Calculated properties

Crystal, Case, Functional, Remark, Result
gaseous SiCl3(OCH2CF3), "name: trichloro(2,2,2-trifluoroethoxy)silane", binary-encounter-Bethe (BEB) theory on G0W0 levels//ωB97X-D3(BJ), this method missed its lab check, peak total electron-impact ionisation cross-section 20.2 Å²
gaseous BCl3, name: boron trichloride, binary-encounter-Bethe (BEB) theory on Hartree-Fock orbitals with an ωB97M-V threshold, this method missed its lab check, peak total electron-impact ionisation cross-section 10.4 Å²
gaseous GeCl(NH2), name: amidochlorogermanium, binary-encounter-Bethe (BEB) theory on G0W0 levels//ωB97X-D3(BJ), this method missed its lab check, peak total electron-impact ionisation cross-section 10.1 Å²
gaseous NiCl2(C2H4), name: dichloro(ethylene)nickel, binary-encounter-Bethe (BEB) theory on G0W0 levels//ωB97X-D3(BJ), not checked against measurements, peak total electron-impact ionisation cross-section 14.9 Å²; energy of the electron-impact ionisation cross-section maximum 80 eV